DFT results

| Formula | Space group | System | Method | CBM effective mass [m_e] |
|---|---|---|---|---|
| ScGaAl2N4 | No. 156 | - | DFT-LDA | 0.85 |
| In2GaScN4 | No. 6 | on the lattice of In2GaAlN4 | DFT-LDA | 0.20 |